Simulation summary

LC-ωPBE-D3(BJ)/SMD//B3LYP-D4 run on reaction of aqueous OH⁻ with the arsenic-doped oxide model cluster SiF3-OAs(OH)2 that breaks the Si–O bond, 3 additional explicit H₂O, etchant at 1 mol L⁻¹, associative reaction path (remark: this method missed its lab check; the change with temperature is unreliable) finished: log10 of the reaction rate per bond in 1/s from the Eyring equation at 80 °C with 1 M etchant = 3.7
LC-ωPBE-D3(BJ)/SMD//B3LYP-D4 run on solution-phase oxidation by HO2⁻ of the Si–Si linkage in Si(OH)2F–SiH3 (a cluster mimicking silicon, with water as solvent), reactants plus 3 explicit H2O, etchant conc. 1 M, multistep oxidative route (remark: this method missed its lab check; the change with temperature is unreliable) finished: log10 of the reaction rate per bond in 1/s from the Eyring equation at 80 °C with 1 M etchant = 4.4
LC-ωPBE-D3(BJ)/SMD//B3LYP-D4 run on the aqueous cleavage of the Si-N bond of Si(NH2)2F-NH2 (a cluster model of silicon nitride) by acid hydrolysis with H3O⁺, 3 further explicit waters, etchant at 1 mol/L, associative path (remark: this method missed its lab check; the change with temperature is unreliable; ωB97M-V's Si-N barriers are far below those from measured etch rates) finished: log10 of the reaction rate per bond in 1/s from the Eyring equation at 80 °C with 1 M etchant = 6.6, log10 of the reaction rate per bond in 1/s from the Eyring equation at 160 °C with 1 M etchant = 7.8
r²SCAN-D4/SMD//B3LYP-D4 run on Al-O bond breaking by Cl⁻(aq) in Al2O3 modeled as an Al(OH)2(H2O)-OAl(OH)2(H2O) cluster, 3 additional explicit H₂O, etchant at 1 mol L⁻¹, path starting with binding of the new group at the metal center (remark: this method missed its lab check; the change with temperature is unreliable; the metal has fewer neighbors than in many solids, so may react far more easily than its film; the metal may hold too few waters; ωB97M-V's barriers on metals are below measured ones; forms with a further bridge, which can be much lower, were left out) finished: log10 of the reaction rate per bond in 1/s from the Eyring equation at 80 °C with 1 M etchant = 6.0